Simulation summary

According to r²SCAN, planar-constrained hexagonal h-AlN with 16.7% of the cations replaced by Mg and 16.7% by Si (clamped to the wurtzite phase's (0001) plane at -1% biaxial strain, one quasi-random Al32Mg8Si8N48 cell) (remark: not checked against measurements) has an a of 3.089 angstrom and a unit-cell dimension along the c axis of 4.584 angstrom.

At the r2SCAN+rVV10 level, polar Pca2₁ HfO<sub>2</sub> containing Ho on 6.25% of cation sites together with compensating O-site vacancies on 1.56% of O sites (stress-free, one quasi-random Hf30Ho2O63 cell) (remark: not checked against measurements) shows an a of 5.245 angstrom, a unit-cell edge b of 5.033 angstrom and a unit-cell dimension along the c axis of 5.072 angstrom.

According to GGA-PBEsol, cubic rocksalt (B1) Al<sub>0.75</sub>Sc<sub>0.25</sub>N with magnesium and zirconium substituting 8.33% and 8.33% of the cations, respectively (stress-free, one quasi-random Al28Sc12Zr4Mg4N48 cell) (remark: not checked against measurements) has an a of 4.249 angstrom.

At the r2SCAN+rVV10 level, rs-GaN with 4.17 cation% Dy (stress-free, one quasi-random Ga46Dy2N48 cell) (remark: not checked against measurements) shows an a of 4.248 angstrom.